At the DFT-HSE06 level, a (11-20) film of ScMoC2 (about 8 Å thick (on the ordered crystal's own axes)) shows a near-Fermi-level density of states (DOS, window half-width ≈ 0.2 eV) of 0.343 states/eV per atom.
At the HSE12 level, a LuNbO4(001) slab (C2/m) (thickness t = 13.5 Å) shows a valence band maximum below the vacuum level of 8.7 eV.
At the rev-vdW-DF2 level, a substitutional oxygen impurity at the selenium site (OSe) (site 2 of 2) in 4Hb-TaSe2 (1 in every 24 substituted) shows a near-Fermi-level density of states (DOS, window half-width ≈ 0.4 eV) of 0.550 states/eV per atom.
At the PBE0 level, Cs2LiSb (Cmcm) shows a calculated E_gap of 2.1 eV.
According to HSE12s, LiMnPt2Sn2 (P-4m2) has a mean atomic volume of 20 Å³/atom.
At the DFT-HSE06 level, a GaVO4(001) slab (C2/m) (thickness t = 18.6 Å) shows a calculated E_gap of 3.7 eV.
According to r2SCAN+D3(BJ), Hf2Ta2Te3SSe4 (Cm) has a mean atomic volume of 25 Å³/atom.
According to BEEF-vdW, a substitutional gallium impurity at the niobium site (GaNb) in layered LiNbO2 (1 in every 8 substituted) has a substitution energy E_sub of 4.7 eV.